Relaxed structures from a DFT study of CH3CH2OH adsorbed on Rh(111) precovered with 1.9 (EtCp) per nm²

They can include metastable forms and reference structures, such as a clean host or a free molecule. Learned potentials proposed many of the starting structures, and made any amorphous part.

A slab (C23H33ORh100), relaxed in rev-vdW-DF2 with the first 50 atoms held:
157
Lattice="13.4753 0 0 -6.7377 11.67 0 0 0 25" pbc="T T F"
Rh 0 1.556 6
Rh 2.695 1.556 6
Rh 5.39 1.556 6
Rh 8.085 1.556 6
Rh 10.78 1.556 6
Rh -1.347 3.89 6
Rh 1.348 3.89 6
Rh 4.043 3.89 6
Rh 6.738 3.89 6
Rh 9.433 3.89 6
Rh -2.695 6.224 6
Rh 0 6.224 6
Rh 2.695 6.224 6
Rh 5.39 6.224 6
Rh 8.085 6.224 6
Rh -4.043 8.558 6
Rh -1.347 8.558 6
Rh 1.348 8.558 6
Rh 4.043 8.558 6
Rh 6.738 8.558 6
Rh -5.39 10.892 6
Rh -2.695 10.892 6
Rh 0 10.892 6
Rh 2.695 10.892 6
Rh 5.39 10.892 6
Rh 1.348 0.778 8.2
Rh 4.043 0.778 8.2
Rh 6.738 0.778 8.2
Rh 9.433 0.778 8.2
Rh 12.128 0.778 8.2
Rh 0 3.112 8.2
Rh 2.695 3.112 8.2
Rh 5.39 3.112 8.2
Rh 8.085 3.112 8.2
Rh 10.78 3.112 8.2
Rh -1.347 5.446 8.2
Rh 1.348 5.446 8.2
Rh 4.043 5.446 8.2
Rh 6.738 5.446 8.2
Rh 9.433 5.446 8.2
Rh -2.695 7.78 8.2
Rh 0 7.78 8.2
Rh 2.695 7.78 8.2
Rh 5.39 7.78 8.2
Rh 8.085 7.78 8.2
Rh -4.043 10.114 8.2
Rh -1.347 10.114 8.2
Rh 1.348 10.114 8.2
Rh 4.043 10.114 8.2
Rh 6.738 10.114 8.2
Rh 2.688 0.002 10.36
Rh 5.388 0.014 10.38
Rh 8.087 0.004 10.363
Rh 13.472 0.002 10.372
Rh -1.33 2.325 10.37
Rh 1.339 2.336 10.382
Rh 4.054 2.322 10.381
Rh 6.736 2.334 10.372
Rh 9.433 2.324 10.363
Rh 0.004 4.676 10.356
Rh 2.704 4.674 10.381
Rh 5.401 4.657 10.37
Rh 8.07 4.66 10.374
Rh 10.777 4.663 10.363
Rh -4.038 6.998 10.365
Rh -1.344 6.998 10.375
Rh 1.351 7 10.368
Rh 4.03 6.993 10.38
Rh 6.732 7.009 10.352
Rh -5.393 9.348 10.361
Rh -2.687 9.338 10.355
Rh 0.015 9.339 10.378
Rh 2.679 9.327 10.378
Rh 5.377 9.349 10.382
Rh 4.051 11.659 10.369
Rh 2.709 1.559 12.506
Rh 10.763 1.567 12.501
Rh -1.349 3.897 12.504
Rh 1.349 3.875 12.511
Rh 4.037 3.903 12.504
Rh 9.455 3.905 12.505
Rh 5.407 6.23 12.517
Rh 8.076 6.243 12.519
Rh 6.737 8.53 12.512
Rh -4.043 8.569 12.515
Rh -1.375 8.582 12.509
Rh 4.056 8.561 12.509
Rh -2.708 10.887 12.522
Rh -0.003 10.877 12.514
Rh 2.686 10.895 12.51
Rh 8.106 1.554 12.584
Rh -2.702 6.242 12.57
Rh -0.011 6.214 12.572
Rh -5.382 10.884 12.597
Rh 5.386 1.543 12.738
Rh 0.001 1.578 12.724
Rh 6.747 3.904 12.716
Rh 2.701 6.219 12.709
Rh 1.342 8.569 12.726
Rh 5.379 10.885 12.706
C 7.692 1.833 14.626
C 0.416 6.437 14.622
C -5.865 11.16 14.635
C 12.032 0.009 14.734
C 0.703 0.957 14.706
C 6.35 1.221 14.703
C 7.47 3.295 14.696
H 10.433 4.997 14.68
C 1.782 5.88 14.692
C 2.725 6.962 14.749
C 0.571 7.902 14.696
C 6.241 10.597 14.696
C -0.697 1.29 14.772
C 5.345 2.25 14.793
C 6.058 3.552 14.752
C 1.97 8.242 14.783
O -2.786 5.9 14.992
H 6.195 0.203 15.071
H 1.483 1.614 15.089
H 8.228 3.98 15.078
H 1.982 4.869 15.055
H -0.422 5.952 15.133
H 8.674 6.465 15.082
H -3.359 8.494 15.139
H -0.231 8.55 15.061
H 6.046 9.588 15.068
H 4.285 11.607 15.143
H 8.531 1.382 15.171
H 11.197 2.677 15.188
H 3.323 2.827 15.199
H 5.615 4.46 15.169
H 3.731 6.885 15.17
H 1.972 10.341 15.244
H -5.05 10.675 15.185
H -0.657 3.381 15.26
H 3.565 9.569 15.271
H 3.646 1.09 15.361
C -1.241 2.482 15.521
C 2.508 9.424 15.549
C 4.062 2.091 15.566
C 9.584 6.487 15.719
C -3.525 7.912 16.065
H 9.4 5.886 16.628
H -4.34 8.386 16.632
H -2.606 7.947 16.67
C -1.212 2.259 17.041
C 4.274 2.272 17.077
C 2.388 9.224 17.067
H 11.665 1.379 17.326
H 4.664 3.275 17.307
H -0.183 2.093 17.394
H 2.921 8.316 17.39
H 1.335 9.12 17.369
H 4.993 1.533 17.463
H 3.326 2.143 17.621
H -1.619 3.133 17.57
H 2.817 10.08 17.609

A slab (C23H33ORh100), relaxed in rev-vdW-DF2 with the first 50 atoms held:
157
Lattice="13.4753 0 0 -6.7377 11.67 0 0 0 25" pbc="T T F"
Rh 0 1.556 6
Rh 2.695 1.556 6
Rh 5.39 1.556 6
Rh 8.085 1.556 6
Rh 10.78 1.556 6
Rh -1.347 3.89 6
Rh 1.348 3.89 6
Rh 4.043 3.89 6
Rh 6.738 3.89 6
Rh 9.433 3.89 6
Rh -2.695 6.224 6
Rh 0 6.224 6
Rh 2.695 6.224 6
Rh 5.39 6.224 6
Rh 8.085 6.224 6
Rh -4.043 8.558 6
Rh -1.347 8.558 6
Rh 1.348 8.558 6
Rh 4.043 8.558 6
Rh 6.738 8.558 6
Rh -5.39 10.892 6
Rh -2.695 10.892 6
Rh 0 10.892 6
Rh 2.695 10.892 6
Rh 5.39 10.892 6
Rh 1.348 0.778 8.2
Rh 4.043 0.778 8.2
Rh 6.738 0.778 8.2
Rh 9.433 0.778 8.2
Rh 12.128 0.778 8.2
Rh 0 3.112 8.2
Rh 2.695 3.112 8.2
Rh 5.39 3.112 8.2
Rh 8.085 3.112 8.2
Rh 10.78 3.112 8.2
Rh -1.347 5.446 8.2
Rh 1.348 5.446 8.2
Rh 4.043 5.446 8.2
Rh 6.738 5.446 8.2
Rh 9.433 5.446 8.2
Rh -2.695 7.78 8.2
Rh 0 7.78 8.2
Rh 2.695 7.78 8.2
Rh 5.39 7.78 8.2
Rh 8.085 7.78 8.2
Rh -4.043 10.114 8.2
Rh -1.347 10.114 8.2
Rh 1.348 10.114 8.2
Rh 4.043 10.114 8.2
Rh 6.738 10.114 8.2
Rh -0.001 0 10.373
Rh 5.394 0.002 10.354
Rh 8.092 0.006 10.354
Rh -1.341 2.329 10.365
Rh 1.336 2.336 10.372
Rh 4.035 2.334 10.353
Rh 9.439 2.341 10.372
Rh 6.741 2.357 10.38
Rh -0.001 4.673 10.366
Rh 2.699 4.682 10.38
Rh 5.402 4.664 10.366
Rh 8.084 4.67 10.377
Rh 10.775 4.665 10.367
Rh -1.344 6.991 10.364
Rh 1.351 7 10.373
Rh 4.039 6.995 10.38
Rh 6.746 7.004 10.373
Rh 9.422 6.998 10.374
Rh -5.395 9.348 10.361
Rh -2.69 9.329 10.356
Rh 0.017 9.327 10.37
Rh 2.68 9.324 10.373
Rh 5.383 9.344 10.378
Rh -4.054 11.664 10.37
Rh 4.055 11.658 10.377
Rh 5.379 1.545 12.526
Rh 8.079 1.528 12.513
Rh 2.723 1.567 12.512
Rh 10.761 1.561 12.511
Rh -1.351 3.887 12.519
Rh 1.353 3.867 12.514
Rh 4.045 3.872 12.514
Rh -2.678 6.239 12.512
Rh 5.379 6.223 12.504
Rh -4.028 8.571 12.508
Rh -1.365 8.577 12.509
Rh 4.053 8.561 12.501
Rh 6.742 8.55 12.499
Rh -2.678 10.891 12.521
Rh 0 10.9 12.52
Rh 2.684 10.896 12.517
Rh -0.001 1.579 12.633
Rh 9.435 3.879 12.61
Rh -0.013 6.209 12.595
Rh 6.731 3.872 12.744
Rh 2.705 6.219 12.703
Rh 8.093 6.245 12.684
Rh 1.333 8.572 12.737
Rh -5.368 10.899 12.669
Rh 5.377 10.894 12.711
C 8.921 4.212 14.638
C 0.476 6.421 14.632
C 1.211 0.112 14.655
C 12.33 0.089 14.71
C 0.024 1.012 14.682
C 8.777 5.683 14.682
C 1.861 5.9 14.689
C 7.377 6.011 14.717
C 2.771 7.013 14.737
C 0.594 7.888 14.72
H -2.802 8.524 14.713
C -5.948 10.407 14.701
C 6.051 10.395 14.722
C 7.548 3.648 14.772
C 6.615 4.746 14.752
C 1.98 8.271 14.806
H 7.882 1.534 14.939
H 5.346 1.787 14.881
H -1.344 3.559 14.851
H 3.214 10.034 14.921
H 2.174 0.464 15.033
H 11.363 0.403 15.109
H 2.097 4.903 15.065
H 9.561 6.34 15.065
H 6.974 6.945 15.112
H -0.23 8.5 15.087
H -5.343 9.586 15.093
H 5.485 9.556 15.132
H 9.732 3.742 15.207
H 5.602 4.692 15.156
H -0.33 5.912 15.172
H 3.78 6.959 15.152
H -2.86 10.691 15.193
H 0.812 10.798 15.248
H 0.99 2.776 15.418
C 7.366 2.341 15.505
C 2.507 9.473 15.564
C 0.11 2.161 15.679
O -2.992 8.661 15.677
C 5.936 1.923 15.812
C -1.122 3.046 15.81
C -2.585 9.992 16.013
H 11.459 2.465 16.084
H -1.484 10.046 16.109
C 1.435 10.426 16.08
H 5.921 0.965 16.354
H 5.413 2.674 16.426
H 3.105 9.094 16.416
H 7.931 2.432 16.455
H -0.972 3.817 16.58
H 1.897 11.298 16.568
H 0.331 1.713 16.67
H 0.779 9.935 16.814
H -4.336 10.387 17.227
C -3.24 10.392 17.319
H -2.92 11.402 17.614
H -2.958 9.692 18.12

A slab (C23H33ORh100), relaxed in rev-vdW-DF2 with the first 50 atoms held:
157
Lattice="13.4753 0 0 -6.7377 11.67 0 0 0 25" pbc="T T F"
Rh 0 1.556 6
Rh 2.695 1.556 6
Rh 5.39 1.556 6
Rh 8.085 1.556 6
Rh 10.78 1.556 6
Rh -1.347 3.89 6
Rh 1.348 3.89 6
Rh 4.043 3.89 6
Rh 6.738 3.89 6
Rh 9.433 3.89 6
Rh -2.695 6.224 6
Rh 0 6.224 6
Rh 2.695 6.224 6
Rh 5.39 6.224 6
Rh 8.085 6.224 6
Rh -4.043 8.558 6
Rh -1.347 8.558 6
Rh 1.348 8.558 6
Rh 4.043 8.558 6
Rh 6.738 8.558 6
Rh -5.39 10.892 6
Rh -2.695 10.892 6
Rh 0 10.892 6
Rh 2.695 10.892 6
Rh 5.39 10.892 6
Rh 1.348 0.778 8.2
Rh 4.043 0.778 8.2
Rh 6.738 0.778 8.2
Rh 9.433 0.778 8.2
Rh 12.128 0.778 8.2
Rh 0 3.112 8.2
Rh 2.695 3.112 8.2
Rh 5.39 3.112 8.2
Rh 8.085 3.112 8.2
Rh 10.78 3.112 8.2
Rh -1.347 5.446 8.2
Rh 1.348 5.446 8.2
Rh 4.043 5.446 8.2
Rh 6.738 5.446 8.2
Rh 9.433 5.446 8.2
Rh -2.695 7.78 8.2
Rh 0 7.78 8.2
Rh 2.695 7.78 8.2
Rh 5.39 7.78 8.2
Rh 8.085 7.78 8.2
Rh -4.043 10.114 8.2
Rh -1.347 10.114 8.2
Rh 1.348 10.114 8.2
Rh 4.043 10.114 8.2
Rh 6.738 10.114 8.2
Rh 6.733 7.008 10.349
Rh 2.685 0.002 10.36
Rh 5.389 0.021 10.382
Rh 8.086 0.011 10.375
Rh 13.473 0.002 10.374
Rh -1.335 2.327 10.371
Rh 1.33 2.337 10.387
Rh 4.048 2.324 10.377
Rh 6.741 2.33 10.371
Rh 9.429 2.315 10.382
Rh 0.004 4.68 10.367
Rh 2.699 4.674 10.38
Rh 5.394 4.66 10.355
Rh 8.078 4.658 10.36
Rh 10.778 4.661 10.365
Rh -4.037 6.999 10.359
Rh -1.338 6.992 10.377
Rh 1.351 6.998 10.374
Rh 4.025 6.991 10.38
Rh -5.392 9.347 10.361
Rh -2.686 9.341 10.353
Rh 0.008 9.34 10.366
Rh 2.688 9.334 10.363
Rh 5.38 9.345 10.373
Rh 4.054 11.661 10.374
Rh 2.711 1.56 12.506
Rh 10.772 1.565 12.51
Rh -1.353 3.89 12.514
Rh 1.345 3.88 12.508
Rh 4.036 3.901 12.505
Rh 9.455 3.9 12.508
Rh 5.404 6.22 12.512
Rh 8.081 6.235 12.515
Rh 6.743 8.527 12.505
Rh -4.041 8.564 12.515
Rh -1.376 8.575 12.502
Rh 4.052 8.562 12.507
Rh -2.707 10.882 12.515
Rh 0 10.87 12.511
Rh 2.691 10.883 12.515
Rh 6.753 3.909 12.584
Rh -2.709 6.231 12.556
Rh 1.355 8.571 12.609
Rh -5.374 10.891 12.604
Rh 0.005 1.564 12.743
Rh 5.378 1.553 12.737
Rh 8.094 1.55 12.715
Rh -0.013 6.222 12.677
Rh 5.383 10.87 12.689
Rh 2.712 6.225 12.752
C 6.798 3.399 14.624
C 1.343 7.978 14.637
C -5.877 11.186 14.64
C 7.938 2.457 14.698
C 5.585 2.563 14.692
H 10.463 4.975 14.676
C 0.539 5.748 14.72
C 0.136 7.126 14.674
C 6.269 10.543 14.68
C 5.252 11.56 14.729
C 0.62 0.981 14.758
C 7.43 1.115 14.762
C 5.945 1.167 14.809
C 12.67 1.199 14.753
C 2.016 5.71 14.762
H 5.215 6.111 14.837
C 2.51 7.063 14.777
H 8.541 6.196 14.938
H -0.691 10.012 14.949
H 2.594 1.798 14.994
H -0.837 7.478 15.02
H 4.157 8.418 14.971
H 6.135 9.517 15.03
H 4.149 0.013 15.098
H 8.92 2.754 15.071
H 4.639 2.962 15.07
H -0.084 4.944 15.116
O -2.874 5.863 15.092
H 4.246 11.417 15.129
H 7.992 0.271 15.164
H 12.196 2.094 15.164
H 6.837 4.348 15.169
H 2.562 4.86 15.173
H -3.744 8.365 15.208
H 1.354 8.918 15.203
H -5.048 10.731 15.197
H 1.28 2.929 15.338
C 1.595 1.882 15.47
C 3.731 7.551 15.52
C 5.111 0.184 15.615
C 9.362 6.298 15.685
C 4.819 6.522 15.789
C -0.961 10.513 15.898
C -3.965 7.744 16.096
H 5.663 6.976 16.33
H 4.443 5.677 16.388
H -1.649 9.848 16.441
H 3.37 7.964 16.484
H -0.05 10.625 16.505
H 4.858 0.675 16.576
H 9.125 5.651 16.551
H 8.577 8.11 16.55
H -3.148 7.865 16.825
C 1.704 1.548 16.965
H 2.061 0.519 17.121
H 0.725 1.645 17.46
H 2.408 2.23 17.465
